Crystal, Space group, Case, Functional, avg. NN distance rNN [Å], Zr-site bond length averaged over the 12 nearest neighbours [Å]
cubic ZrPd₃ intermetallic, "Pm3̄m, No. 221", with the lattice vectors of YPd₃, r²SCAN, 2.899, 2.899